Simulation summary

crystal  space group  case  method  remark  result
tetragonal In4 Rh1  P4/mmm  -  PBEsol  -  minimum optical phonon frequency ω_min at the Γ point (imaginary modes negative) 48.97 1/cm
tetragonal Co1 La1 P2 Pd1  P4/nmm  (110) surface, 6.2 Å thin film  HSE12  -  vacuum work function 4.01 eV
orthorhombic Ba1 Pd1 Zn2  Cmcm  -  r2SCAN+SOC  doubtful: it includes the strain energy of another functional's geometry  formation enthalpy -0.47 eV atom⁻¹
monoclinic ordered Hf0.5Ti0.5Se1.5Te0.5  Pm  -  HSE06+D3(BJ)  -  electronic DOS in a window of about ±0.4 eV centered on the Fermi energy 0.134 states/eV per atom